DFT results

r2SCAN+rVV10 run on Rb₃Bi₂NpTe₆ in C2/m, monoclinic finished: Np-projected spin moment magnitude from a calculation with spin-orbit coupling = 3.71 Bohr magnetons
r2SCAN+rVV10 run on Na₂Pa₂HfSe₆ in C2/m, monoclinic finished: Pa-projected spin moment magnitude from a calculation with spin-orbit coupling = 1.04 Bohr magnetons, Hf-projected spin moment magnitude from a calculation with spin-orbit coupling = 0.36 Bohr magnetons
r2SCAN+U+rVV10 run on Tl₅MnBr₈ in C2, monoclinic finished: Mn-projected spin moment magnitude from a calculation with spin-orbit coupling = 4.50 Bohr magnetons
r2SCAN+U run on NiIn2PuO8 in C2/m finished: Ni-projected spin moment magnitude from a calculation with spin-orbit coupling = 1.06 Bohr magnetons, Pu-projected spin moment magnitude from a calculation with spin-orbit coupling = 1.00 Bohr magnetons